formula & symmetry & system & measured & method & remark & result \\
\hline
Nb₄Ta₂Mo & C2/m, no. 12 & - & - & PET-OMat-S (machine-learned potential) & - & GH 30.04 GPa; VRH Young's modulus 85.45 GPa; ν_VRH 0.422; longitudinal wave velocity of the polycrystalline aggregate 4.510 km/s; polycrystalline transverse sound velocity 1.652 km/s; θD^el 213.6 K \\
ThCr2Si2-type Co₂NpSi₂ & - & - & - & DFT-PBEsol & not the ground state & polycrystalline transverse sound velocity 3.109 km/s; θD^el 426.3 K \\
Ni₂TiZrSi₂ & R3m, no. 160 & - & - & OFR2 & - & CBM effective mass 0.84 m_e \\
BaYNaTe3 & Cmcm & on the lattice of BaYAgTe3 & - & PET-OMAD-S (machine-learned potential) & - & incompressibility 40 GPa \\
ZrPt₃TeSe₇ & P3m1, no. 156 & +1.5% uniaxial deformation along [11-20] & - & rev-vdW-DF2 & - & calculated energy band gap 0.0 eV \\
Ca₂Si₃O₈ & C2/m, no. 12 & - & - & WC & - & hole eff. mass (directional harmonic avg.) 2.333 m_e \\
MnGeSe₄ & P2/m, no. 10 & magnetic moments reversed on every other (001) plane & - & rev-vdW-DF2 & - & density of states within about 0.4 eV of the Fermi energy 0.443 states/eV per atom; largest single-site spin moment (m_max) 2.662 Bohr magnetons; ΔE vs. FM start 11.67 meV per Mn atom \\
Si₄H₈N₂S₂ & C2/c, no. 15 & -1% (100) biaxial strain & - & r2SCAN+rVV10 & - & mean atomic volume 14 Å3/atom \\
Cu₂AgAsSe₄ & I-42m, no. 121 & - & - & DFT-PBEsol & - & calculated energy band gap 0.0 eV \\
AgP₃O₈ & C2/m, no. 12 & - & - & MACE-MPA-0 (machine-learned potential) & without LO-TO splitting & highest phonon wavenumber at q = 0 (without LO–TO splitting) 1187 cm⁻¹ \\
Ga₂B₂NP₃ & P3m1, no. 156 & - & - & PET-OMat-S (machine-learned potential) & without LO-TO splitting & highest phonon wavenumber at q = 0 (without LO–TO splitting) 785 cm⁻¹ \\
rock-salt GaN & Fm-3m, no. 225 & - & bulk modulus = 208 GPa (NaCl type, bulk material, high-pressure phase, high-pressure X-ray diffraction) & DFT-r2SCAN & - & incompressibility 244 GPa \\
Cd5Mg2Se2Te5 & R3m & - & - & DFT-PBEsol & - & CBM effective mass 0.10 m_e \\
Y₃SiN & Cmcm, no. 63 & -0.5% (001) biaxial strain & - & DFT-r2SCAN & - & lattice parameter a 3.699 Å; cell parameter along the b axis 12.13 Å; c-axis length 9.298 Å; volumetric mass density 4.917 g cm⁻³; avg. NN distance rNN 2.541 Å; shortest Y–neighbor distance in the first coordination shell 2.429 Å \\
Al₅Sc₄Mg & P4/mmm, no. 123 & - & - & DFT-HSE06 & - & calculated energy band gap 0.0 eV \\
ScBi₃S₃Te₃ & Pm, no. 6 & - & - & rev-vdW-DF2 & doubtful & hole eff. mass (directional harmonic avg.) 0.238 m_e \\
SbNi2GaO6 & R3 & - & - & DFT-HSE06 & - & magnetization M 0.0 Bohr magnetons per atom \\
Ga₂IrBa & R-3m, no. 166 & - & - & SevenNet-0 (machine-learned potential) & - & GH 12.39 GPa; VRH Young's modulus 34.85 GPa; total energy with respect to the Cmcm structure 23.73 meV atom⁻¹; ν_VRH 0.406; longitudinal wave velocity of the polycrystalline aggregate 3.098 km/s; polycrystalline transverse sound velocity 1.231 km/s \\
2H-ScCuO2 & P63/mmc & +1.2% shear strain between [1-100] and [11-20] & unstrained ScCuO2 (phase not stated): optical gap = 3.3 eV & PBEsol+U & - & calculated energy band gap 3.0 eV \\
ZrNbSe₂Te₂ & Cm, no. 8 & - & - & rev-vdW-DF2 & - & mean atomic volume 25 Å3/atom \\
Fe₂NpSi₂ & I4/mmm, no. 139 & +4.5% (001) biaxial strain & - & DFT-PBEsol & - & min. optical phonon freq. at Γ (imag. as negative) 96.48 cm⁻¹ \\
Mg₈SSe₇ & P3m1, no. 156 & -4.5% equibiaxial strain in (0001), other strain components zero & - & DFT-HSE06 & - & CBM effective mass 0.22 m_e \\
Cd₂Pb₃Se₅ & R-3m, no. 166 & - & - & DFT-PBEsol & doubtful: the gap is so narrow that the bands may be inverted & hole eff. mass (directional harmonic avg.) 0.224 m_e \\
K2NaUI6 & Fm-3m & - & - & DFT-PBEsol & without LO-TO splitting & highest phonon wavenumber at q = 0 (without LO–TO splitting) 165 cm⁻¹ \\